Simulation summary

| Formula | Method | Remark | Result |
|---|---|---|---|
| Cu monomer on a monolayer of Rh strained pseudomorphically to Ir(111) | transition-state theory on PBEsol with r²SCAN+rVV10's prefactor | not checked against measurements; the added element's arrangement is assumed | hopping rate per path in the easiest direction at 25 °C 1.3e+10 s⁻¹; hopping rate per path in the easiest direction at 100 °C 3.5e+10 s⁻¹ |
| single Cu adatom on the Co(0001) surface alloy with 25 at.% Au in the outermost layer | transition-state theory on r²SCAN+rVV10 with RPBE's prefactor | not checked against measurements; the added element's arrangement is assumed | hopping rate per path in the easiest direction at 25 °C 4.3e+07 s⁻¹; hopping rate per path in the easiest direction at 100 °C 3.9e+08 s⁻¹; hopping rate per path in the easiest direction at 250 °C 4.8e+09 s⁻¹; hopping rate per path in the easiest direction at 400 °C 2e+10 s⁻¹ |
| Au monomer on Cu(100) | transition-state theory on PBEsol with r²SCAN+rVV10's prefactor | the same calculation in r2SCAN+rVV10 missed its lab check on barriers | hopping rate per path in the easiest direction at 25 °C 82 s⁻¹; hopping rate per path in the easiest direction at 100 °C 10000 s⁻¹; hopping rate per path in the easiest direction at 250 °C 2.4e+06 s⁻¹; hopping rate per path in the easiest direction at 400 °C 5.1e+07 s⁻¹ |
| Ru monomer on a monolayer of Ta strained pseudomorphically to W(110) | transition-state theory on PBEsol with r²SCAN+rVV10's prefactor | not checked against measurements; the added element's arrangement is assumed | hopping rate per path in the easiest direction at 25 °C 0.53 s⁻¹; hopping rate per path in the easiest direction at 100 °C 180 s⁻¹; hopping rate per path in the easiest direction at 250 °C 130000 s⁻¹; hopping rate per path in the easiest direction at 400 °C 5.2e+06 s⁻¹ |
| Cu monomer on a monolayer of Rh strained pseudomorphically to Ru(0001) | transition-state theory on PBEsol with r²SCAN+rVV10's prefactor | not checked against measurements; the added element's arrangement is assumed; only a scale, as the barrier is under 3 kT | hopping rate per path in the easiest direction at 250 °C 1.7e+11 s⁻¹; hopping rate per path in the easiest direction at 400 °C 2.9e+11 s⁻¹ |
| one adsorbed B atom on the bare (100) surface of TiN | transition-state theory on rev-vdW-DF2 with r²SCAN+rVV10's prefactor | the same calculation in r2SCAN+rVV10 missed its lab check on barriers | hopping rate per path in the easiest direction at 25 °C 1.1e-06 s⁻¹; hopping rate per path in the easiest direction at 100 °C 0.0063 s⁻¹; hopping rate per path in the easiest direction at 250 °C 120 s⁻¹; hopping rate per path in the easiest direction at 400 °C 29000 s⁻¹ |
| single Cu adatom on the Ta(110) surface alloy with 25 at.% Co in the outermost layer | transition-state theory on r²SCAN+rVV10 with PBEsol's prefactor | not checked against measurements; the slab's magnetism may be an artefact; the added element's arrangement is assumed | hopping rate per path in the easiest direction at 25 °C 510 s⁻¹; hopping rate per path in the easiest direction at 100 °C 45000 s⁻¹; hopping rate per path in the easiest direction at 250 °C 7.4e+06 s⁻¹; hopping rate per path in the easiest direction at 400 °C 1.2e+08 s⁻¹ |
| one adsorbed Ir atom on the bare (100) surface of TiC | transition-state theory on rev-vdW-DF2 with r²SCAN+rVV10's prefactor | the same calculation in r2SCAN+rVV10 missed its lab check on barriers | hopping rate per path in the easiest direction at 25 °C 7.3e+07 s⁻¹; hopping rate per path in the easiest direction at 100 °C 6.3e+08 s⁻¹; hopping rate per path in the easiest direction at 250 °C 7.3e+09 s⁻¹; hopping rate per path in the easiest direction at 400 °C 2.9e+10 s⁻¹ |
| Ru monomer on Ti(0001) | transition-state theory on PBEsol | the same calculation in r2SCAN+rVV10 missed its lab check on barriers; the program warned about an electronic state | hopping rate per path in the easiest direction at 25 °C 7.7e+06 s⁻¹; hopping rate per path in the easiest direction at 100 °C 9.7e+07 s⁻¹; hopping rate per path in the easiest direction at 250 °C 1.8e+09 s⁻¹; hopping rate per path in the easiest direction at 400 °C 8.8e+09 s⁻¹ |
| single Rh adatom on Rh(111) with 25% of the surface-layer atoms replaced by Ta | transition-state theory on PBEsol | not checked against measurements; the added element's arrangement is assumed | hopping rate per path in the easiest direction at 25 °C 470 s⁻¹; hopping rate per path in the easiest direction at 100 °C 42000 s⁻¹; hopping rate per path in the easiest direction at 250 °C 6.9e+06 s⁻¹; hopping rate per path in the easiest direction at 400 °C 1.2e+08 s⁻¹ |
| one adsorbed Cu atom on the bare (100) surface of MgO | transition-state theory on HSE06//r²SCAN+rVV10 with r²SCAN+rVV10's prefactor | the same calculation in r2SCAN+rVV10 missed its lab check on barriers | hopping rate per path in the easiest direction at 25 °C 14000 s⁻¹; hopping rate per path in the easiest direction at 100 °C 600000 s⁻¹; hopping rate per path in the easiest direction at 250 °C 4.3e+07 s⁻¹; hopping rate per path in the easiest direction at 400 °C 4.6e+08 s⁻¹ |
| a single W adatom on Re(0001) | transition-state theory on PBEsol with r²SCAN+rVV10's prefactor | the same calculation in r2SCAN+rVV10 missed its lab check on barriers | hopping rate per path in the easiest direction at 25 °C 860000 s⁻¹; hopping rate per path in the easiest direction at 100 °C 1.7e+07 s⁻¹; hopping rate per path in the easiest direction at 250 °C 4.8e+08 s⁻¹; hopping rate per path in the easiest direction at 400 °C 3.1e+09 s⁻¹ |
| one F atom adsorbed on bare NiSi(010) (Pnma, b < a and b < c) | transition-state theory on RPBE with r²SCAN+rVV10's prefactor | the same calculation in r2SCAN+rVV10 missed its lab check on barriers; probably depends on the cell's size; the thin slab distorts; the surface is metastable, as it has a lower form | hopping rate per path in the easiest direction at 25 °C 3.2e-05 s⁻¹; hopping rate per path in the easiest direction at 100 °C 0.093 s⁻¹; hopping rate per path in the easiest direction at 250 °C 830 s⁻¹; hopping rate per path in the easiest direction at 400 °C 130000 s⁻¹ |
| a single Al adatom on bare cubic TaN(100), distorted | transition-state theory on rev-vdW-DF2 | the same calculation in r2SCAN+rVV10 missed its lab check on barriers; a soft, vacancy-free slab, unlike the real crystal | hopping rate per path in the easiest direction at 25 °C 59 s⁻¹; hopping rate per path in the easiest direction at 100 °C 8700 s⁻¹; hopping rate per path in the easiest direction at 250 °C 2.6e+06 s⁻¹; hopping rate per path in the easiest direction at 400 °C 6.1e+07 s⁻¹ |
| single W atom adsorbed on Mo(110) with 1/4 of the top-layer Mo atoms replaced by W | transition-state theory on RPBE with r²SCAN+rVV10's prefactor | not checked against measurements; the added element's arrangement is assumed | hopping rate per path in the easiest direction at 25 °C 0.28 s⁻¹; hopping rate per path in the easiest direction at 100 °C 100 s⁻¹; hopping rate per path in the easiest direction at 250 °C 83000 s⁻¹; hopping rate per path in the easiest direction at 400 °C 3.4e+06 s⁻¹ |
| one adsorbed Pt atom on the bare (10-10) surface of AlN | transition-state theory on r²SCAN+rVV10 | this method missed its lab check on barriers | hopping rate per path in the easiest direction at 25 °C 3.9 s⁻¹; hopping rate per path in the easiest direction at 100 °C 930 s⁻¹; hopping rate per path in the easiest direction at 250 °C 470000 s⁻¹; hopping rate per path in the easiest direction at 400 °C 1.5e+07 s⁻¹ |
| isolated palladium atom adsorbed on the graphene basal plane | transition-state theory on r²SCAN+rVV10 | this method missed its lab check on barriers; only a scale, as the barrier is under 3 kT | hopping rate per path in the easiest direction at 25 °C 4.7e+11 s⁻¹; hopping rate per path in the easiest direction at 100 °C 6.2e+11 s⁻¹; hopping rate per path in the easiest direction at 250 °C 8.6e+11 s⁻¹; hopping rate per path in the easiest direction at 400 °C 1e+12 s⁻¹ |
| single Cu adatom on monolayer h-BN | transition-state theory on r²SCAN+rVV10 | this method missed its lab check on barriers; only a scale, as the barrier is under 3 kT | hopping rate per path in the easiest direction at 400 °C 1.6e+11 s⁻¹ |
| a single Rh adatom on bare TaC(100) | transition-state theory on r²SCAN+rVV10 | this method missed its lab check on barriers | hopping rate per path in the easiest direction at 25 °C 1.5e+06 s⁻¹; hopping rate per path in the easiest direction at 100 °C 1.9e+07 s⁻¹; hopping rate per path in the easiest direction at 250 °C 3.3e+08 s⁻¹; hopping rate per path in the easiest direction at 400 °C 1.6e+09 s⁻¹ |
| one adsorbed Ir atom on the bare (110) surface of NiAl | transition-state theory on rev-vdW-DF2 with r²SCAN+rVV10's prefactor | the same calculation in r2SCAN+rVV10 missed its lab check on barriers | hopping rate per path in the easiest direction at 25 °C 16 s⁻¹; hopping rate per path in the easiest direction at 100 °C 2900 s⁻¹; hopping rate per path in the easiest direction at 250 °C 1.1e+06 s⁻¹; hopping rate per path in the easiest direction at 400 °C 2.8e+07 s⁻¹ |
| single Mg adatom on bare α-quartz SiO2(0001), closed by siloxane bridges | transition-state theory on HSE06//r²SCAN+rVV10 | the same calculation in r2SCAN+rVV10 missed its lab check on barriers; the prefactor is assumed, and may be tenfold off; only a scale, as the barrier is under 3 kT | hopping rate per path in the easiest direction at 25 °C 5.5e+12 s⁻¹; hopping rate per path in the easiest direction at 100 °C 7.1e+12 s⁻¹; hopping rate per path in the easiest direction at 250 °C 1e+13 s⁻¹; hopping rate per path in the easiest direction at 400 °C 1.3e+13 s⁻¹ |
| a single Mo adatom on Zr(0001) | transition-state theory on r²SCAN+rVV10 with PBEsol's prefactor | this method missed its lab check on barriers; functionals disagree on its spin; the slab's magnetism may be an artefact; only a scale, as the barrier is under 3 kT | hopping rate per path in the easiest direction at 400 °C 1.4e+11 s⁻¹ |
| single In adatom on monolayer MoS2 | transition-state theory on r²SCAN+rVV10 | this method missed its lab check on barriers; the saddle is unconfirmed; may depend on the cell and k-mesh | hopping rate per path in the easiest direction at 25 °C 2.7e+10 s⁻¹; hopping rate per path in the easiest direction at 100 °C 6.4e+10 s⁻¹ |
| a single Si adatom on Ag(111) | transition-state theory on r²SCAN+rVV10 | this method missed its lab check on barriers | hopping rate per path in the easiest direction at 25 °C 1.4e+11 s⁻¹ |
| single Al adatom on Al(111) with 25% of the surface-layer atoms replaced by Zn | transition-state theory on r²SCAN+rVV10 | not checked against measurements; the added element's arrangement is assumed | hopping rate per path in the easiest direction at 25 °C 2.3e+10 s⁻¹; hopping rate per path in the easiest direction at 100 °C 6.4e+10 s⁻¹ |
| C monomer on Pd(111) | transition-state theory on r²SCAN+rVV10 with PBEsol's prefactor | this method missed its lab check on barriers; the slab's magnetism may be an artefact | hopping rate per path in the easiest direction at 25 °C 240 s⁻¹; hopping rate per path in the easiest direction at 100 °C 34000 s⁻¹; hopping rate per path in the easiest direction at 250 °C 1e+07 s⁻¹; hopping rate per path in the easiest direction at 400 °C 2.3e+08 s⁻¹ |
| single N adatom on clean tetragonal W2N(001) (β-Mo2N structure) | transition-state theory on RPBE with rev-vdW-DF2's prefactor | the same calculation in r2SCAN+rVV10 missed its lab check on barriers; the adatom is metastable, as it's lower once it enters or rearranges the surface; the surface is metastable, as it has a lower form | hopping rate per path in the easiest direction at 25 °C 4000 s⁻¹; hopping rate per path in the easiest direction at 100 °C 320000 s⁻¹; hopping rate per path in the easiest direction at 250 °C 4.8e+07 s⁻¹; hopping rate per path in the easiest direction at 400 °C 7.7e+08 s⁻¹ |
| single W atom adsorbed on monolayer 1T-HfS2 | transition-state theory on PBEsol with r²SCAN+rVV10's prefactor | the same calculation in r2SCAN+rVV10 missed its lab check on barriers | hopping rate per path in the easiest direction at 25 °C 3.1e-05 s⁻¹; hopping rate per path in the easiest direction at 100 °C 0.086 s⁻¹; hopping rate per path in the easiest direction at 250 °C 710 s⁻¹; hopping rate per path in the easiest direction at 400 °C 110000 s⁻¹ |
| Ta monomer on Ni(111) | transition-state theory on RPBE | the same calculation in r2SCAN+rVV10 missed its lab check on barriers | hopping rate per path in the easiest direction at 25 °C 4e+10 s⁻¹; hopping rate per path in the easiest direction at 100 °C 9e+10 s⁻¹ |
| W/β-Mo2N(001) (single adatom, clean surface) | transition-state theory on rev-vdW-DF2 | the same calculation in r2SCAN+rVV10 missed its lab check on barriers; the adatom is metastable, as it's lower once it enters or rearranges the surface | hopping rate per path in the easiest direction at 25 °C 3.3e-07 s⁻¹; hopping rate per path in the easiest direction at 100 °C 0.0019 s⁻¹; hopping rate per path in the easiest direction at 250 °C 39 s⁻¹; hopping rate per path in the easiest direction at 400 °C 9500 s⁻¹ |